## HCN adsorbed on Si-terminated ZrSi2(021) (axes c < a < b)
r²SCAN+rVV10//rev-vdW-DF2 results
remark: the same calculation in rev-vdW-DF2 missed its lab check
adsorption energy, with more negative values meaning stronger binding: -1.93 eV
formation energy referenced to gas-phase CH4, NH3 and H2: 1.65 eV

## Pt(PF3)4 adsorbate on the (101) surface of α-cristobalite SiO2 with a single silanol coverage of 4.9 per nm², adsorbed as the whole molecule, 0.61 per square nanometre
RPBE-D3//r²SCAN+rVV10 results
remark: the same calculation in r2SCAN+rVV10 missed its lab check
Ead (negative values indicate attraction to the surface): -0.57 eV

## CH3F/Si(100)-(2×1) with OH and H on opposite ends of each dimer and every OH on the same side of the row, adsorbed as the whole molecule, 0.85 per square nanometre
r²SCAN+rVV10 results
remark: not checked against measurements
Ead (negative values indicate attraction to the surface): -0.34 eV

## B2H6 on 2×1-reconstructed Si0.5Ge0.5(100) with both atoms of each dimer capped by one H, adsorbed as the whole molecule, 0.82 per square nanometre
RPBE-D3//r²SCAN+rVV10 results
remark: not checked against measurements; one random arrangement of the alloy
Ead (negative values indicate attraction to the surface): -0.20 eV

## atomic H adsorbed on hydroxylated monoclinic ZrO2(001), with 7.5 bridging OH per nm², coverage 0.93 per nm²
HSE06-D3//r²SCAN+rVV10 results
remark: not checked against measurements
Ead (negative values indicate attraction to the surface): -0.83 eV
binding energy relative to ½ H2 (negative = more stable than ½ H2): 1.44 eV

## ZrCp(NMe2)3 adsorbed on amorphous HfO2 with 6.7 OH per nm², adsorbed as the whole molecule, 0.84 per square nanometre
ωB97M-V//r²SCAN+rVV10 results
remark: not checked against measurements; one small patch, and a learned potential made the glass; a bond of the surface opens
Ead (negative values indicate attraction to the surface): -1.76 eV

## NO surface species on an MoSi2(112) slab (tetragonal, Si-terminated)
r²SCAN+rVV10//rev-vdW-DF2 results
remark: the same calculation in rev-vdW-DF2 missed its lab check; the surface itself rearranges
adsorption energy, with more negative values meaning stronger binding: -2.55 eV
formation energy referenced to gas-phase NH3, H2O and H2: 1.91 eV

## N2 on the (111) surface of iridium precovered with 13.6 fluorine atoms per nm², lateral cell area: 1.03 nm²
r²SCAN+rVV10//rev-vdW-DF2 results
remark: the same calculation in rev-vdW-DF2 missed its lab check on clean surfaces
adsorption energy, with more negative values meaning stronger binding: -1.28 eV
change in adsorption energy relative to the clean surface (positive = weaker binding): -0.51 eV

## C2H4 adsorbed on Al-terminated Al3Ti(110)
optB88-vdW//rev-vdW-DF2 results
remark: the same calculation in rev-vdW-DF2 missed its lab check
adsorption energy, with more negative values meaning stronger binding: -0.50 eV
E_f (vs. CH4(g), H2(g)): 1.81 eV

## AlH2(CH2CHCH2) adsorbate on the Al/Ir-terminated IrAl(110) facet
RPBE//rev-vdW-DF2 results
remark: the same calculation in rev-vdW-DF2 missed its lab check; a bond is so stretched that an adsorbate may be little more than its pieces
adsorption energy, with more negative values meaning stronger binding: -2.96 eV
energy of formation from Al(s), CH4(g) and H2(g): 1.39 eV

## Pt(MeCp)Me3 adsorbed on Ru(0001), with a quarter layer of O in hcp hollows (2×2), adsorbed as the whole molecule, 0.99 per square nanometre
r²SCAN+rVV10 results
remark: not checked against measurements; partly dissociated, with a bond stretched by over 18%
Ead (negative values indicate attraction to the surface): -1.44 eV

## CH4 adsorbate on a clean NiSi(010) substrate, space group Pnma (No. 62, standard setting), b shortest, adsorbed as the whole molecule, 0.89 per square nanometre
rev-vdW-DF2 results
remark: not checked against measurements; the thin slab distorts; the surface is metastable, as it has a lower form
Ead (negative values indicate attraction to the surface): -0.12 eV

## SiH2 adsorbed on bare α-Al2O3(0001), coverage 0.73 per nm², intact
r²SCAN+rVV10 results
remark: not checked against measurements; at best metastable, as a reacted form is lower in r2SCAN+rVV10
Ead (negative values indicate attraction to the surface): -2.51 eV

## H2S adsorbate on a bare β-Si3N4(0001) slab, adsorbed as the whole molecule, 0.67 per square nanometre
HSE06-D3//r²SCAN+rVV10 results
remark: not checked against measurements; the surface is metastable, as it has a lower form; at best metastable, as a reacted form is lower in r2SCAN+rVV10
Ead (negative values indicate attraction to the surface): -1.61 eV

## MoOI on the (110) surface of molybdenum precovered with 6.2 oxygen atoms per nm², lateral cell area: 1.12 nm²
RPBE//rev-vdW-DF2 results
remark: the same calculation in rev-vdW-DF2 missed its lab check on clean surfaces; the layer rearranges into a higher form than its reference, and a lower one may exist
adsorption energy, with more negative values meaning stronger binding: -3.74 eV
change in adsorption energy relative to the clean surface (positive = weaker binding): 1.18 eV

## adsorbed CH2NH on Al-terminated RuAl(100)
optB88-vdW//rev-vdW-DF2 results
remark: the same calculation in rev-vdW-DF2 missed its lab check
adsorption energy, with more negative values meaning stronger binding: -1.82 eV
formation energy referenced to gas-phase CH4, NH3 and H2: 0.53 eV